Cs2MnH3F3 (space group Fmm2) was studied in PBEsol, where its mean nearest-neighbour distance of H equals 1.612 angstrom.